Simulation summary

In1 N2 Y1 (space group P3m1) | PET-OMat-S (machine-learned potential) | min. optical phonon freq. at Γ (imag. as negative): 101.0 cm-1
Ca4O3F2 (space group C2/m) | HSE06 | calculated E<sub>g</sub>^dir: 5.645 eV
Ag1 Al1 (space group P4<sub>2</sub>/mmc) | optPBE-vdW | DOS within ~0.2 eV of E<sub>F</sub>: 0.322 states/eV per atom
In3 P2 (space group R-3m) | PBEsol (remark: without LO-TO splitting) | highest phonon wavenumber at q = 0 (without LO–TO splitting): 230 cm-1
Ga2PSb (space group I-42d) | HSE06 | calculated bandgap energy: 1.61 eV
Au1 Pd2 Sn1 (space group I-4m2), on the lattice of AuAg2Sn | HSE06 | calculated bandgap energy: 0.00 eV
Al2 As1 Ga1 In1 Sb3 (space group Cm) | r²SCAN | mean atomic volume: 28.9 Å³ per atom
Al4 Ba1 Rh1 Si2 (space group P4/mmm) | PBEsol | DOS within ~0.2 eV of E<sub>F</sub>: 0.244 states/eV per atom | G<sub>VRH</sub>: 56.37 GPa | Young's modulus E in the Hill approximation: 140.6 GPa | c<sub>11</sub>: 161.9 GPa | c<sub>12</sub>: 58.71 GPa | c<sub>13</sub>: 58.34 GPa